Simulation summary

Compound; Space group; Method; Remark; Calculated energy gap [eV]
Li4CoAlO6; C2; HSE06; -; 2.12
Na3Ce2Cl8; C2/m; r2SCAN+U; -; 0.00
Cs3VCl6; P2_1/c; HSE06; -; 3.13
CeEr3S6; P21/m; HSE06; 4f levels left out; 1.76
LiCrGeTe3; P21/m; HSE06; -; 0.75
KLiYF5; P2_1/c; r2SCAN; -; 8.07
Au4SiSb; P-1; HSE06; -; 0.00
Y11Rh4In9; Cmmm; r2SCAN; -; 0.00